{"compound": "Al1 Ba1 Ga3", "space_group": "I4mm", "method": "OFR2", "formation energy [eV/atom]": -0.45}
{"compound": "As1 Be1 Ge1 P1", "space_group": "I212121", "method": "PET-OMAD-S (machine-learned potential)", "formation energy [eV/atom]": -0.21}
{"compound": "Ba2 H2 S1", "space_group": "I4/mmm", "method": "PBEsol", "formation energy [eV/atom]": -1.13}
{"compound": "Be2Mg2STe3", "space_group": "P-4m2", "method": "MS0", "formation energy [eV/atom]": -0.72}
{"compound": "ordered Sn0.5Ge0.5", "space_group": "Cm", "method": "optB88-vdW", "remark": "doubtful: it includes the strain energy of another functional's geometry", "formation energy [eV/atom]": 0.22}
{"compound": "Ag2Al2SeS3", "space_group": "C2", "method": "LDA", "remark": "doubtful: it includes the strain energy of another functional's geometry", "formation energy [eV/atom]": -0.75}
{"compound": "half-Heusler ScRhTe", "method": "r2SCAN", "formation energy [eV/atom]": -1.21}
{"compound": "Ag1 Ga1 Mg1 Te3", "space_group": "Cm", "method": "WC", "remark": "doubtful: it includes the strain energy of another functional's geometry", "formation energy [eV/atom]": -0.40}